## tetragonal NdDyNi3P3O in P4/nmm, gap: HSE06, wavelength: 193, period: 100, width: 30, height: 150
Meep, on r2SCAN results
ER of the wire-grid polarizer (WGP) at 193 nm: 36.1 dB
wire-grid polarizer transmittance at 193 nm: 26 %

## alpha-V2O5
hybrid DFT (HSE06) results
calculated bandgap energy: 3.26 eV
experiment: band gap = 2.1 eV

## monoclinic PaTa2B3O12 in C2/c
r2SCAN, from the elastic constants results
longitudinal sound velocity vl (polycrystalline average): 7.47 km s⁻¹
vt (polycrystal): 4.07 km s⁻¹
Debye characteristic temperature from elastic data: 629 K

## CuSi2P3 in P31, carriers: electrons
HSE06 with spin-orbit coupling where it matters, at 300 K results
HSE06 electron DOS mass: 1.56 mₑ

## tetragonal ZnIn2GeP4 in I-42m
DFT (r2SCAN) results
cell volume per atom: 22.7 Å^3/atom

## orthorhombic WIr2 in Cmcm
DFT (r2SCAN) results
cell volume per atom: 14.6 Å^3/atom

## Fe5Ir3 in Cmmm
DFT (r2SCAN) results
modulus of rigidity: 115 GPa
modulus of elasticity: 296 GPa

## orthorhombic CaAlBS4 in Ama2
DFT (r2SCAN) results
formation energy from the elements: -1.32 eV per atom

## trigonal Bi2In2Ga3SnO11 in P3m1
DFT (r2SCAN) results
bulk modulus: 159 GPa

## triclinic ordered W0.5Mo0.5O3 in P-1
DFT (r2SCAN) results
bulk modulus: 39 GPa

## tetragonal AgGaAl2Sb2Te2 in P-4m2
r2SCAN+rVV10 results
bulk modulus: 53 GPa

## scheelite HfGeO4, temperature: 300
Boltzmann equation in r2SCAN results
average κL (r2SCAN, 300 K): 12.4 W/(m K)
minimum principal component of κph(300 K) from the BTE at the r²SCAN level: 9.65 W/(m K)
κL,max/κL,min at 300 K (r2SCAN, BTE): 1.43
average relative linewidth ⟨Γ/ω⟩ at 300 K from the r2SCAN phonon Boltzmann equation: 1.08 %
off-diagonal share of the lattice thermal conductivity at 300 K from r2SCAN Boltzmann transport: 3.01 %

## rhombohedral Sb5Te11 in R-3m
rev-vdW-DF2 results
cell volume per atom: 33.2 Å^3/atom

## rhombohedral CdGa2SiN4 in R-3, start: r²SCAN
GW (G0W0@r2SCAN) results
calculated bandgap energy: 3.35 eV

## tetragonal CuBe2CoO4 in I-4
r2SCAN+U results
cell volume per atom: 8.8 Å^3/atom

## ScMgAl2 in P4/mmm, (111) surface
r2SCAN+rVV10 results
WF: 3.99 eV